Simulation summary

TaN (P-6m2), WC-type structure, in uniaxial strain normal to (10-10), lateral lattice held; PBEsol; σ_true at 1.2% tensile strain: 7.75 GPa; σ_true at 3% tensile strain: 18.5 GPa; σ_true at 6% tensile strain: 34.2 GPa; σ_true at 9% tensile strain: 46.6 GPa; σ_true at 12% tensile strain: 56.0 GPa; σ_true at 15% tensile strain: 62.3 GPa
InGaZnO4 with an amorphous structure, Zn atom (neighbours O at 1.96, 1.96, 2.08 and 2.20 Å; H at 1.75 Å; nearest metal Ga at 2.84 Å; 1.75 Å from the defect) at an O vacancy holding two H (charge +1; as two H on metals; the missing O was bonded to 1 Ga and 2 Zn; nearest metals Zn at 1.7 Å, Zn at 2.6 Å, Ga at 3.5 Å, Zn at 3.5 Å and Zn at 3.5 Å); LAK on r2SCAN geometries (remark: a learned potential made the glass; this form is never the stable one in HSE06); s-orbital spin population in the atom's PAW sphere: 0.007 electrons; atomic p spin population (PAW sphere): 0.024 electrons; on-site d spin population (PAW sphere): 0.042 electrons
zinc-blende GaP (F-43m), Si on P's site, charge -1, no free-carrier scattering, 1e20 defects/cm³; r2SCAN + T-matrix and Boltzmann transport (remark: this method missed its lab check on dopants that give free carriers; the defect's scattering is probably a little low); κL reduction at 300 K: 13 %; excess thermal resistivity at 300 K: 1.5 m K/kW
transition state of the gas-phase abstraction Mo(N(CH3)2)4 + H → Mo(CH3NCH2)(N(CH3)2)3 + H2, doublet path; ωB97X-D3(BJ); breaking C–H bond length: 1.46 Å; Mayer bond index of the breaking C···H bond: 0.37; hydrogen–hydrogen separation in the developing bond: 1.07 Å; H-H Mayer bond order (forming bond): 0.37
Hf(NEtMe)4 adsorbed on bare W(110), coverage 0.67 per nm², intact; r2SCAN+rVV10 (remark: this method missed its lab check); adsorption energy, negative when adsorption is favourable: -3.90 eV
amorphous SiO2 with one OH group to six Si (modelled as Si36O75H6), reaction Si-OH + HF → Si-F + H2O of one molecule with one Si-OH bond, at one 1.61 Å bond picked as typical, with the attacked Si bonded to 4 O, and the leaving O to 1 H and 1 Si at an angle of 124° to the bond; r2SCAN+rVV10 (remark: this method missed its lab check on reaction energies; the glass is a bond-switching model); overall reaction energy from the separated molecule and glass to the reacted glass and gaseous by-product (negative if exothermic): -0.29 eV
Si_2O≡Si dangling bond near the interface in Si(001)/SiO2/HfO2, 0.5 Å into the Si from interface 4, the lower (001) face of Si against SiO2, total charge 0, reaction: Si• + H2O → Si-OH + H; LC-ωPBE + transition-state theory with a kT/h prefactor (remark: one path at one site in one model; the molecule starts bonded to another atom; the released atom ends up bonded, not free; not checked against measurements); log10 of the ZPE-corrected forward rate constant in s⁻¹ at 125 °C: -4.9; log10 of the ZPE-corrected forward rate constant in s⁻¹ at 400 °C: 2.6
Ca and Si co-doped wurtzite GaN (4.17% and 4.17% of cation sites, respectively), stress-free, one quasi-random Ga44Ca2Si2N48 cell, lowest unconstrained path found for polarization reversal in 48 formula units; LDA (remark: not checked against measurements); barrier height for polarization switching: 111.0 meV per formula unit
gas-phase reaction AuMe3(CNMe) → AuMe3 + CNMe, CNMe: methyl isocyanide; CCSD(T)//PBE0-D3(BJ); enthalpy of bond dissociation at 298 K: 133.3 kJ mol⁻¹
amorphous mixed oxide of indium, gallium and zinc in the atomic proportions 1:1:2, O atom (bonded to 2 In and 2 Zn; 3.39 Å from the defect) at interstitial H (charge +1; as a hydroxyl; nearest metals Zn at 2.5 Å, Zn at 2.6 Å, Zn at 2.6 Å, Zn at 2.9 Å and Zn at 3.0 Å); LAK on r2SCAN geometries (remark: such values missed their lab check; a learned potential made the glass; includes a lasting rearrangement of the glass); NQCC C_Q for ¹⁷O: -1.53 MHz
Pd3NaH2 (Cmmm), r2SCAN structure, axes c < a < b; r2SCAN; G/A (ballistic) across (111): 0.571 ×10¹⁵ S/m²
the gas-phase dissociative electron attachment e⁻ + Mo(PhEt)(CO)3 → Mo(CO)3⁻ + PhEt, PhEt: ethylbenzene; B2GP-PLYP-D3(BJ)//ωB97X-D3(BJ) (remark: not checked against measurements); thermodynamic threshold energy at 0 K: 1.70 eV
reaction Ru(CH2CHCHCH2)(PhEt)* + O* → Ru(PhEt)* + CH2CHCHCH2O* on Ru(0001), PhEt: ethylbenzene; harmonic transition-state theory on r2SCAN+rVV10//rev-vdW-DF2 (remark: the same calculation in rev-vdW-DF2 missed its lab check on barriers; only an estimate, as no saddle converged); base-10 logarithm of the per-site forward rate constant in s⁻¹ at 200 °C and unit coverages: -8.1; base-10 logarithm of the per-site forward rate constant in s⁻¹ at 300 °C and unit coverages: -4.4; base-10 logarithm of the per-site forward rate constant in s⁻¹ at 400 °C and unit coverages: -1.7; common logarithm of the rate constant of the back reaction in s⁻¹ per site, at 300 °C and unit coverages: -1.7
step in which surface-bound cyclopentadienyl reacts with one O adatom to leave the CCHCHCHCH ring and OH bound to Co(0001); optB88-vdW//rev-vdW-DF2 (remark: the same calculation in rev-vdW-DF2 missed its lab check); activation barrier with respect to the separately adsorbed reactants: 1.45 eV
one Li atom on free-standing pristine monolayer 1H-TaS2; r2SCAN+rVV10 on rev-vdW-DF2 geometries (remark: not checked against measurements; noisy, as this method makes the sheet falsely magnetic); permeation barrier across the sheet, referenced to the landing site: 4.73 eV
rutile GeO2 (P42/mnm), N substitutional on O, charge +2, spin 1/2, about C1 symmetry, nucleus: Ge with 5 O at 1.76 to 2.18 Å and 1 N at 1.86 Å, 1.86 Å from the atom with the most spin; r2SCAN on HSE06 geometries (remark: this charge is never the stable one); net unpaired spin inside the atomic Voronoi polyhedron: -0.008 electrons